MnCo (Pm-3m), (310)-oriented surface / r2SCAN / surface energy σ 2.3 J/m²
SrCaF (P4/nmm), (103)-oriented surface / r2SCAN / surface energy σ 0.4 J/m²
ScTi2B4C (R-3m), (01-18)-oriented surface / r2SCAN / surface energy σ 2.6 J/m²
Cu2Au (Cmmm), (151)-oriented surface / r2SCAN / surface energy σ 1.3 J/m²
KBaIn2Nb4O12 (R-3m), (10-14)-oriented surface / r2SCAN / surface energy σ 0.8 J/m²
wurtzite gallium monoarsenide (P63mc), (10-10)-oriented surface / r2SCAN / surface energy σ 0.6 J/m²; vs measured: GaAs (F-43m): surface energy 0.76 J/m² ((110) face, fracture surface energy)
tricobalt phosphide (Co3P) (Cmcm), (131)-oriented surface / r2SCAN / surface energy σ 1.9 J/m²
Na2Cu3Se3 (Cmcm), (041)-oriented surface / r2SCAN+rVV10 (remark: perhaps lowered by a distortion) / surface energy σ 0.3 J/m²
MgTe (Fm-3m), (110) surface / r2SCAN / surface energy σ 0.4 J/m²
scheelite-type CaMoO4 (I41/a), (114) surface / r2SCAN / surface energy σ 0.7 J/m²
Ti5Pb3 (Cmcm), (001) surface / r2SCAN / surface energy σ 1.0 J/m²
KTlRe2O8 (Pmn21), (112)-oriented surface / r2SCAN / surface energy σ 0.2 J/m²
NaSc2S3 (P-3m1), (01-11)-oriented surface / r2SCAN+rVV10 / surface energy σ 0.9 J/m²
marcasite-type cobalt ditelluride, (110)-oriented surface / r2SCAN / surface energy σ 0.6 J/m²
Y3InN (Pm-3m), (100)-oriented surface / r2SCAN / surface energy σ 1.2 J/m²
AlB2-type tantalum diboride (P6/mmm), (11-22)-oriented surface / r2SCAN / surface energy σ 1.7 J/m²
Pd2Be17 (P-6m2), (10-11) surface / r2SCAN / surface energy σ 1.8 J/m²
TaNb2HO3 (P4/mmm), (001)-oriented surface / r2SCAN / surface energy σ 1.5 J/m²
Zr2GeN4 (Fd-3m), (311) surface / r2SCAN / surface energy σ 1.4 J/m²
GeAs (Fm-3m), (211) surface / PBEsol / surface energy σ 0.7 J/m²
BaLaN4 (C2), (111) surface / r2SCAN / surface energy σ 0.6 J/m²
AgCuP2S2 (P31), (10-11) surface / r2SCAN (remark: may be polar) / surface energy σ 0.5 J/m²
ZrTi3N3 (Cm), (201)-oriented surface / PBEsol / surface energy σ 2.0 J/m²
lanthanum nickel dicarbide (LaNiC2) (Amm2), (100)-oriented surface, no spin / r2SCAN / surface energy σ 1.6 J/m²